Computed values

formula; space group; functional; theoretical band gap [eV]
Ag9Cu; Pmmm, No. 47; HSE06; 0.00